Simulation summary

Compound; Symmetry; System; Functional; Result
SrBaS2; #129; -; r2SCAN+rVV10; "vibrational free energy (50 K) 26 meV/atom; vibrational free energy (100 K) 22 meV/atom; vibrational free energy (200 K) 0.0 meV/atom; vibrational free energy (298 K) -33 meV/atom; vibrational free energy (600 K) -177 meV/atom; vibrational free energy (1000 K) -429 meV/atom"
C10H18O4Pb; P-1; holes; r2SCAN + SOC; "Seebeck coefficient at 900 K (doping 1e+18 per cm³) 732 μV/K; Seebeck coefficient at 900 K (doping 1e+19 per cm³) 534 μV/K; Seebeck coefficient at 900 K (doping 1e+20 per cm³) 335 μV/K; Seebeck coefficient at 900 K (doping 1e+21 per cm³) 128 μV/K"